Zn5S4Se (R3m) by Stillinger-Weber (force field) => C44 25.41 GPa
ordered Sc0.5In0.5N (R-3m) by PET-OMat-S (machine-learned potential) => C44 74.38 GPa
InGaO3 (R3c) by MACE-MPA-0 (machine-learned potential) => C44 64.39 GPa, ν (Hill average) 0.308, longitudinal sound speed in the polycrystalline material 6.180 km s⁻¹, speed of sound (shear waves, polycrystal) 3.257 km s⁻¹, elastic Debye temperature θD 481.3 K
ZnHgMgTe3 (P3m1) by PET-MAD-S 1.6 (machine-learned potential) => C44 13.61 GPa, ν (Hill average) 0.326, longitudinal sound speed in the polycrystalline material 3.262 km s⁻¹, speed of sound (shear waves, polycrystal) 1.658 km s⁻¹, elastic Debye temperature θD 173.3 K